First-principles data

Within transition-state theory on HSE06-D3(BJ)//r²SCAN+rVV10, the reaction O-Mn(C5H5)* + H2 → O-MnH* + CpH (co-reactant's ligand exchange; following O-H* + MnCp2 → O-Mn(C5H5)* + CpH; the grafted Mn is bonded to one O and one OH of the surface) on hydroxylated α-cristobalite SiO2(101) with 4.9 single silanols per nm² (cell cross-section 1.63 nm² parallel to the surface) (remark: r2SCAN+rVV10 missed its lab check on barriers; a lower path may exist; a second program differs on some of this step's energies; the products lie above the transition state; the reference surface isn't in its lowest form; the reference surface relaxed to a lower form) is found to have a decadic logarithm of the rate per available site in 1/s, from the gas phase over the barrier, at 1 Torr and 100 °C of -10.2, a decadic logarithm of the rate per available site in 1/s, from the gas phase over the barrier, at 1 Torr and 200 °C of -7.3, a decadic logarithm of the rate per available site in 1/s, from the gas phase over the barrier, at 1 Torr and 300 °C of -5.4 and a decadic logarithm of the rate per available site in 1/s, from the gas phase over the barrier, at 1 Torr and 400 °C of -4.0.